DFT results

r2SCAN run on Ti₅Sn₂N₃ [R3̄m, no. 166], isolated S solute atom finished: heat of solution of S on N's site = -1.31 eV, heat of solution of S on N's site at saturation = 1.41 eV, change of volume by one atom of S on N's site = 11.7 Å³
r2SCAN run on ZnHf₄N₃ [P6₃/mmc, no. 194], isolated S solute atom finished: heat of solution of S on N's site = -0.99 eV, heat of solution of S on N's site at saturation = 2.01 eV, change of volume by one atom of S on N's site = 8.4 Å³